First-principles data

An O atom (bonded to 2 Ga and 1 Zn; 3.44 Å from the defect) at an O vacancy (charge +2; the missing O was bonded to 1 In, 1 Ga and 1 Zn; nearest metals Ga at 2.0 Å, Zn at 2.1 Å, In at 2.3 Å, Ga at 2.6 Å and Ga at 3.3 Å) in low-density non-crystalline InGaZnO4 (mass density 5.53 g/cm³) was studied in HSE06 on r2SCAN geometries (remark: such values missed their lab check; a learned potential made the glass; includes a lasting rearrangement of the glass), where its quadrupole coupling C_Q of ¹⁷O equals 4.86 MHz.
An O atom (bonded to 3 Ga; 3.52 Å from the defect) at an O vacancy holding two H (charge +2; as one H on metal and a hydroxyl; the missing O was bonded to 3 Ga; nearest metals Ga at 2.0 Å, Ga at 2.2 Å, Ga at 2.6 Å, Ga at 3.2 Å and Ga at 3.4 Å) in amorphous indium gallium oxide with an atomic In:Ga ratio of 1:5 was studied in r²SCAN (remark: such values missed their lab check; a learned potential made the glass), where its quadrupole coupling C_Q of ¹⁷O equals 5.35 MHz and its field-gradient asymmetry η equals 0.26.
An O atom (bonded to 3 Ga; 3.78 Å from the defect) at interstitial H (charge +1; as a hydroxyl; nearest metals Zn at 2.5 Å, In at 2.7 Å, Zn at 2.8 Å, Ga at 3.0 Å and Zn at 3.0 Å) in amorphous In-Ga-Zn oxide (In:Ga:Zn = 1:3:2) was studied in LAK on r2SCAN geometries (remark: such values missed their lab check; a learned potential made the glass), where its quadrupole coupling C_Q of ¹⁷O equals 4.87 MHz.
Within r²SCAN, an O atom (bonded to 3 Ga; 1.69 Å from the defect) at interstitial H (charge +1; as a hydroxyl; nearest metals Ga at 2.4 Å, Ga at 2.5 Å, Ga at 2.6 Å, Ga at 2.7 Å and Ga at 3.2 Å) in Ga2O3 in the amorphous phase (remark: such values missed their lab check; a learned potential made the glass) is found to have a quadrupole coupling C_Q of ¹⁷O of 4.73 MHz and a field-gradient asymmetry η of 0.61.
Within HSE06 on r2SCAN geometries, an O atom (bonded to 2 In and 1 Zn; 2.60 Å from the defect) at an O vacancy (charge +2; the missing O was bonded to 4 In; nearest metals In at 2.2 Å, In at 2.4 Å, In at 2.4 Å, In at 2.4 Å and Zn at 3.6 Å) in amorphous In-Ga-Zn oxide (In:Ga:Zn = 5:1:3) (remark: such values missed their lab check; a learned potential made the glass) is found to have a quadrupole coupling C_Q of ¹⁷O of 5.22 MHz.
An O atom (bonded to 1 In and 3 Zn; 3.28 Å from the defect) at an O vacancy (charge 0; the missing O was bonded to 1 Ga and 3 Zn; nearest metals Zn at 1.4 Å, Zn at 1.6 Å, Zn at 2.0 Å, Ga at 2.5 Å and Zn at 2.9 Å) in amorphous mixed oxide of indium, gallium and zinc in the atomic proportions 1:3:6 was studied in HSE06 on r2SCAN geometries (remark: such values missed their lab check; a learned potential made the glass), where its quadrupole coupling C_Q of ¹⁷O equals 2.24 MHz.
Within HSE06 on r2SCAN geometries, an O atom (bonded to 2 Ga and 1 Zn; 2.86 Å from the defect) at an O vacancy holding one H (charge -1; as H on metal; the missing O was bonded to 2 Ga and 2 Zn; nearest metals Ga at 1.5 Å, Ga at 1.6 Å, Zn at 1.9 Å, Zn at 2.4 Å and Zn at 2.9 Å) in amorphous gallium zinc oxide with an atomic Ga:Zn ratio of 1:1 (remark: such values missed their lab check; a learned potential made the glass; metals trap two of the electrons, and in HSE06 such forms are almost never as stable as charge +1) is found to have a quadrupole coupling C_Q of ¹⁷O of 4.75 MHz.
Within r²SCAN, an O atom (bonded to 2 Ga and 1 Zn at 1.85 to 2.04 Å) in amorphous In-Ga-Zn oxide (In:Ga:Zn = 1:2:1) (defect-free, quenched sample 4) (remark: such values missed their lab check; a learned potential made the glass) is found to have a quadrupole coupling C_Q of ¹⁷O of 4.46 MHz and a field-gradient asymmetry η of 0.89.
Within LAK on r2SCAN geometries, an O atom (bonded to 1 In, 1 Ga and 2 Zn at 1.88 to 2.15 Å) in amorphous mixed oxide of indium, gallium and zinc in the atomic proportions 2:3:1 (defect-free, quenched sample 1) (remark: such values missed their lab check; a learned potential made the glass) is found to have a quadrupole coupling C_Q of ¹⁷O of 2.96 MHz.
An O atom (bonded to 2 Ga and 1 Zn; 2.68 Å from the defect) at an O vacancy holding one H (charge +1; as H on metal; the missing O was bonded to 1 In and 2 Ga; nearest metals Zn at 2.0 Å, In at 2.3 Å, Ga at 2.7 Å, Ga at 3.1 Å and Ga at 3.4 Å) in amorphous mixed oxide of indium, gallium and zinc in the atomic proportions 1:4:1 was studied in LAK on r2SCAN geometries (remark: such values missed their lab check; a learned potential made the glass; includes a lasting rearrangement of the glass), where its quadrupole coupling C_Q of ¹⁷O equals 5.91 MHz.
Within LAK on r2SCAN geometries, an O atom (bonded to 3 In; 2.66 Å from the defect) at an O vacancy (charge 0; the missing O was bonded to 3 In and 1 Zn; nearest metals In at 1.7 Å, In at 2.1 Å, Zn at 2.3 Å, In at 2.4 Å and Zn at 3.3 Å) in amorphous mixed oxide of indium, gallium and zinc in the atomic proportions 4:1:1 (remark: such values missed their lab check; a learned potential made the glass; it may ionize in a larger cell) is found to have a quadrupole coupling C_Q of ¹⁷O of 1.63 MHz.
An O atom (bonded to 3 In; to 4 In without the defect; 2.93 Å from the defect) at an O vacancy holding one H (charge +1; as H on metal; the missing O was bonded to 3 In; nearest metals In at 2.0 Å, In at 2.3 Å, In at 2.4 Å, In at 3.1 Å and In at 3.6 Å) in amorphous mixed oxide of indium, gallium and zinc in the atomic proportions 10:1:1 was studied in HSE06 on r2SCAN geometries (remark: such values missed their lab check; a learned potential made the glass), where its quadrupole coupling C_Q of ¹⁷O equals 2.83 MHz.
An O atom (bonded to 4 In at 2.09 to 2.52 Å) in In2O3 in the amorphous phase (defect-free, quenched sample 1) was studied in HSE06 on r2SCAN geometries (remark: such values missed their lab check; a learned potential made the glass), where its quadrupole coupling C_Q of ¹⁷O equals 2.53 MHz.
Within HSE06 on r2SCAN geometries, an O atom (bonded to 2 Ga and 2 Zn at 1.89 to 2.01 Å) in amorphous mixed oxide of indium, gallium and zinc in the atomic proportions 3:1:2 (defect-free, quenched sample 1) (remark: such values missed their lab check; a learned potential made the glass) is found to have a quadrupole coupling C_Q of ¹⁷O of 2.38 MHz.
Within r²SCAN, an O atom (bonded to 2 In and 2 Ga; 3.77 Å from the defect) at interstitial H (charge -1; as a hydroxyl; nearest metals Ga at 2.4 Å, Zn at 2.6 Å, Zn at 2.6 Å, In at 2.8 Å and Ga at 2.9 Å) in amorphous mixed oxide of indium, gallium and zinc in the atomic proportions 2:2:1 (remark: such values missed their lab check; a learned potential made the glass; it may ionize in a larger cell; metals trap two of the electrons, and in HSE06 such forms are almost never as stable as charge +1) is found to have a quadrupole coupling C_Q of ¹⁷O of -1.56 MHz and a field-gradient asymmetry η of 0.68.
Within HSE06 on r2SCAN geometries, an O atom (bonded to 1 In and 3 Zn; 3.12 Å from the defect) at an O vacancy holding one H (charge +1; as H on metal; the missing O was bonded to 1 In, 1 Ga and 2 Zn; nearest metals Zn at 1.9 Å, In at 2.0 Å, Ga at 2.9 Å, Zn at 3.5 Å and Zn at 3.6 Å) in amorphous mixed oxide of indium, gallium and zinc in the atomic proportions 5:1:6 (remark: such values missed their lab check; a learned potential made the glass; includes a lasting rearrangement of the glass) is found to have a quadrupole coupling C_Q of ¹⁷O of -1.19 MHz.
An O atom (bonded to 1 Ga and 2 Zn; 3.53 Å from the defect) at an O vacancy (charge +2; the missing O was bonded to 1 Ga and 3 Zn; nearest metals Zn at 2.1 Å, Zn at 2.2 Å, Zn at 2.3 Å, Ga at 2.4 Å and Zn at 3.5 Å) in amorphous gallium zinc oxide with an atomic Ga:Zn ratio of 1:5 was studied in HSE06 on r2SCAN geometries (remark: such values missed their lab check; a learned potential made the glass; includes a lasting rearrangement of the glass), where its quadrupole coupling C_Q of ¹⁷O equals 4.47 MHz.
Within HSE06 on r2SCAN geometries, an O atom (bonded to 3 In and 1 Zn; 3.06 Å from the defect) at interstitial H (charge -1; as H on metal; nearest metals In at 1.8 Å, Ga at 1.9 Å, In at 2.8 Å, In at 3.0 Å and In at 3.2 Å) in amorphous mixed oxide of indium, gallium and zinc in the atomic proportions 3:1:1 (remark: such values missed their lab check; a learned potential made the glass; usually not the lowest form at this charge) is found to have a quadrupole coupling C_Q of ¹⁷O of -2.31 MHz.
An O atom (bonded to 1 In and 4 Zn; 3.02 Å from the defect) at an O vacancy (charge 0; the missing O was bonded to 2 In and 2 Zn; nearest metals Zn at 1.5 Å, In at 1.9 Å, In at 2.4 Å, Zn at 2.6 Å and Zn at 3.0 Å) in amorphous In-Zn oxide (In:Zn = 1:3) was studied in HSE06 on r2SCAN geometries (remark: such values missed their lab check; a learned potential made the glass; it may ionize in a larger cell; includes a lasting rearrangement of the glass; the sign means little, as η is near 1), where its quadrupole coupling C_Q of ¹⁷O equals -3.62 MHz.
An O atom (bonded to 2 In and 2 Zn; 2.86 Å from the defect) at an O vacancy holding one H (charge +1; as H on metal; the missing O was bonded to 2 In and 1 Zn; nearest metals Zn at 1.9 Å, In at 1.9 Å, In at 2.1 Å, Zn at 3.4 Å and Zn at 3.5 Å) in amorphous indium zinc oxide with an atomic In:Zn ratio of 1:1 was studied in LAK on r2SCAN geometries (remark: such values missed their lab check; a learned potential made the glass), where its quadrupole coupling C_Q of ¹⁷O equals -2.51 MHz.
An O atom (bonded to 3 In; to 4 In without the defect; 3.12 Å from the defect) at interstitial H (charge -1; as H on metal; nearest metals In at 1.7 Å, Ga at 2.3 Å, In at 3.0 Å, Ga at 3.2 Å and Ga at 3.2 Å) in amorphous indium gallium oxide with an atomic In:Ga ratio of 3:1 was studied in r²SCAN (remark: such values missed their lab check; a learned potential made the glass; the structure isn't a minimum in HSE06; usually not the lowest form at this charge; includes a lasting rearrangement of the glass), where its quadrupole coupling C_Q of ¹⁷O equals 3.00 MHz and its field-gradient asymmetry η equals 0.26.
Within HSE06 on r2SCAN geometries, an O atom (bonded to 2 In, 1 Ga and 1 Zn at 1.91 to 2.24 Å) in amorphous mixed oxide of indium, gallium and zinc in the atomic proportions 2:1:1 (defect-free, quenched sample 1) (remark: such values missed their lab check; a learned potential made the glass) is found to have a quadrupole coupling C_Q of ¹⁷O of 1.73 MHz.